DFT results

With PBEsol, we obtain for VHfCN [R3m, No. 160] a lattice parameter along the a axis of 3.076 Å, a c of 14.93 Å, a theoretical density of 10.40 g/cm³, an average nearest-neighbor distance ⟨d$_{NN}$⟩ of 2.136 Å, a d$_{min}$(Hf–first shell) of 2.215 Å and a maximum first-shell Hf–neighbour separation r$_{max}$ of 2.226 Å.

With PBE, we obtain for nickeline (NiAs) [P63/mmc] (-2.4% biaxial strain in the (0001) plane) a lattice parameter along the a axis of 3.560 Å, a c of 5.169 Å, a theoretical density of 7.822 g/cm³, an average nearest-neighbor distance ⟨d$_{NN}$⟩ of 2.428 Å, a d$_{min}$(Ni–first shell) of 2.428 Å and a maximum first-shell Ni–neighbour separation r$_{max}$ of 2.585 Å. In the lab, unstrained NiAs (NiAs type, P63/mmc) shows a = 3.61, c = 5.03 Å (composition may deviate from nominal). In the lab, unstrained NiAs (niccolite, P63/mmc) shows a density of 7.8 g/cm³.